Computed values

Task: estimate the PET-OMat-S (machine-learned potential) result for Sc3AlGa4S12 (#146).
Answer: shear modulus (Hill average) 17.39 GPa, Young's modulus (Hill average) 48.19 GPa, highest zone-centre vibration of the computed cell 367.4 cm⁻¹, Poisson's ratio (Hill average) 0.386, longitudinal speed of sound in a polycrystal 5.197 km/s and transverse speed of sound in a polycrystal 2.242 km/s

Task: estimate the PET-OMat-S (machine-learned potential) result for GaAs.
Answer: shear modulus (Hill average) 38.44 GPa, Young's modulus (Hill average) 94.70 GPa, elastic constant C11 95.22 GPa, elastic constant C12 40.68 GPa, elastic constant C44 48.38 GPa and Poisson's ratio (Hill average) 0.232
In experiments on GaAs (F-43m), the shear modulus is 48.7 GPa, the Young's modulus is 116 GPa, the C11 is 118.1 GPa (zincblende, single crystal, pure), the C12 is 56.6 GPa (298 K), the C44 is 59.2 GPa (cubic, single crystal) and the Poisson's ratio is 0.29 (sphalerite).

Q: What does MACE-MPA-0 (machine-learned potential) give for antiperovskite K3AuO?
A: The shear modulus (Hill average) is 10.85 GPa, the Young's modulus (Hill average) is 27.08 GPa, the elastic constant C11 is 36.95 GPa, the elastic constant C12 is 8.41 GPa and the elastic constant C44 is 9.02 GPa.

Q: What does SevenNet-0 (machine-learned potential) give for HfTa2Si6 (#21)?
A: The shear modulus (Hill average) is 61.40 GPa, the Young's modulus (Hill average) is 163.0 GPa, the Poisson's ratio (Hill average) is 0.327, the longitudinal speed of sound in a polycrystal is 5.254 km/s, the transverse speed of sound in a polycrystal is 2.662 km/s and the elastic Debye temperature is 359.5 K.

Task: estimate the PET-MAD-S 1.6 (machine-learned potential) result for Sc3AlInN5 (#8).
Answer: shear modulus (Hill average) 139.7 GPa, Young's modulus (Hill average) 340.9 GPa, highest zone-centre vibration of the computed cell 678.5 cm⁻¹, energy of mixing from Sc3In2N5 and Sc3Al2N5 in the C2/m structure 25.87 meV/atom, Poisson's ratio (Hill average) 0.220 and longitudinal speed of sound in a polycrystal 8.620 km/s

Task: estimate the PET-OMAD-S (machine-learned potential) result for Ta12SnGeSi2 (#202).
Answer: shear modulus (Hill average) 82.67 GPa, Young's modulus (Hill average) 216.2 GPa, highest zone-centre vibration of the computed cell 256.5 cm⁻¹, energy of mixing from Ta6GeSi and Ta6SnSi in the Pm-3 structure -3.333 meV/atom, Poisson's ratio (Hill average) 0.308 and longitudinal speed of sound in a polycrystal 4.471 km/s

Task: estimate the MACE-MPA-0 (machine-learned potential) result for B6P5N (#8).
Answer: shear modulus (Hill average) 95.12 GPa, Young's modulus (Hill average) 236.4 GPa, Poisson's ratio (Hill average) 0.243 and Vickers hardness (empirical estimate) 14.36 GPa

Q: What does PET-OMat-S (machine-learned potential) give for NiPt3GeSi3 (#6)?
A: The shear modulus (Hill average) is 59.17 GPa, the Young's modulus (Hill average) is 157.9 GPa, the highest zone-centre vibration of the computed cell is 413.5 cm⁻¹ and the energy of mixing from Ni4GeSi3 and Pt4GeSi3 in the Pm structure is 4.609 meV/atom.

Task: estimate the Stillinger-Weber (force field) result for Cd2Hg3SeTe4 (#44).
Answer: shear modulus (Hill average) 17.03 GPa, Young's modulus (Hill average) 45.23 GPa, Poisson's ratio (Hill average) 0.328, longitudinal speed of sound in a polycrystal 3.038 km/s, transverse speed of sound in a polycrystal 1.537 km/s and elastic Debye temperature 160.6 K

Task: estimate the PET-OMat-S (machine-learned potential) result for Pb4SnSe5 (#139).
Answer: shear modulus (Hill average) 22.41 GPa, Young's modulus (Hill average) 57.25 GPa, elastic constant C11 71.67 GPa, elastic constant C12 46.21 GPa, elastic constant C13 10.54 GPa and elastic constant C33 107.7 GPa

Task: estimate the MACE-MPA-0 (machine-learned potential) result for Sn2GeSiO8 (#44).
Answer: shear modulus (Hill average) 94.01 GPa and Young's modulus (Hill average) 242.3 GPa

Q: What does MACE-MPA-0 (machine-learned potential) give for InScGaAlO6 (#8)?
A: The shear modulus (Hill average) is 65.16 GPa, the Young's modulus (Hill average) is 169.4 GPa, the highest zone-centre vibration of the computed cell is 728.9 cm⁻¹, the energy of mixing from InGa2AlO6 and InSc2AlO6 in the Cm structure is -54.65 meV/atom, the Poisson's ratio (Hill average) is 0.300 and the longitudinal speed of sound in a polycrystal is 6.889 km/s.

Task: estimate the PET-OMat-S (machine-learned potential) result for ordered AlAs0.75P0.25 (#8).
Answer: shear modulus (Hill average) 41.69 GPa, Young's modulus (Hill average) 104.1 GPa, highest zone-centre vibration of the computed cell 397.9 cm⁻¹, energy of mixing from AlAs and AlP in the P63mc structure 5.519 meV/atom, Poisson's ratio (Hill average) 0.248 and Vickers hardness (empirical estimate) 6.295 GPa

Task: estimate the PET-OMat-S (machine-learned potential) result for Mn2Fe3 (Fmmm).
Answer: shear modulus (Hill average) 75.52 GPa, Young's modulus (Hill average) 199.1 GPa, Poisson's ratio (Hill average) 0.318, longitudinal speed of sound in a polycrystal 5.867 km/s, transverse speed of sound in a polycrystal 3.030 km/s and elastic Debye temperature 451.4 K

Task: estimate the rigid-ion Morse (force field) result for ordered Mg0.4Zn0.6O (#160).
Answer: shear modulus (Hill average) 34.52 GPa, Young's modulus (Hill average) 95.62 GPa, elastic constant C11 207.4 GPa, elastic constant C12 112.8 GPa, elastic constant C13 95.39 GPa and elastic constant C33 224.3 GPa

Task: estimate the PET-OMAD-S (machine-learned potential) result for TiMo3N4 (#187).
Answer: shear modulus (Hill average) 204.0 GPa, Young's modulus (Hill average) 504.0 GPa, elastic constant C11 553.0 GPa, elastic constant C12 181.2 GPa, elastic constant C13 181.4 GPa and elastic constant C33 669.6 GPa